First-principles data

| compound | symmetry | method | remark | result |
|---|---|---|---|---|
| tetragonal W2Ir3Zn | P4/mmm, No. 123 | MACE-MPA-0 (machine-learned potential) | - | G_VRH 156.1 GPa; Hill Young's modulus EH 396.5 GPa; elastic modulus C11 593.1 GPa; elastic modulus C12 142.5 GPa; elastic modulus C13 198.3 GPa; elastic modulus C33 365.9 GPa |
| rhombohedral tristrontium aluminate (Sr3Al2O6) | R-3c, No. 167 | DFT (PBEsol) | - | G_VRH 21.29 GPa; Hill Young's modulus EH 58.26 GPa; elastic modulus C11 148.2 GPa; elastic modulus C12 90.95 GPa; elastic modulus C13 31.58 GPa |
| tetragonal Fe5Ga | P4/mmm, No. 123 | PET-OMat-S (machine-learned potential) | - | G_VRH 58.13 GPa; Hill Young's modulus EH 150.6 GPa; elastic modulus C11 147.3 GPa; elastic modulus C12 100.0 GPa; elastic modulus C13 108.0 GPa; elastic modulus C33 189.1 GPa |
| tetragonal Mn4AuAl5 | P4/mmm, No. 123 | PET-OMat-S (machine-learned potential) | - | G_VRH 70.04 GPa; Hill Young's modulus EH 179.8 GPa; elastic modulus C11 284.4 GPa; elastic modulus C12 80.52 GPa; elastic modulus C13 96.98 GPa; elastic modulus C33 163.6 GPa |
| tetragonal ZrSiS4 | I41/amd, No. 141 | DFT (PBEsol) | - | G_VRH 42.29 GPa; Hill Young's modulus EH 109.6 GPa; elastic modulus C11 150.4 GPa; elastic modulus C12 30.90 GPa; elastic modulus C13 60.75 GPa |
| tetragonal Pd5Ag2As | I4/mmm, No. 139 | PET-MAD-S 1.6 (machine-learned potential) | doubtful: it relaxed to a cell whose proportions differ from the given one's by over 8% | G_VRH 38.07 GPa; Hill Young's modulus EH 104.6 GPa; elastic modulus C11 172.9 GPa; elastic modulus C12 102.5 GPa; elastic modulus C13 130.6 GPa; elastic modulus C33 169.8 GPa |
| MnZn2Al6 | P-62c | SevenNet-l3i5 (machine-learned potential) | - | G_VRH 26.03 GPa; Hill Young's modulus EH 71.50 GPa; elastic modulus C11 130.3 GPa; elastic modulus C12 78.24 GPa; elastic modulus C13 76.78 GPa; elastic modulus C33 122.1 GPa |
| monoclinic Fe2NiPdTe8 | C2/m, No. 12 | MACE-MPA-0 (machine-learned potential) | - | G_VRH 15.59 GPa; Hill Young's modulus EH 41.04 GPa; Hill-averaged Poisson ratio 0.316; aggregate compressional wave velocity VP 2.827 km/s; transverse sound velocity vt of the polycrystalline aggregate 1.466 km/s; ΘD (elastic) 167.6 K |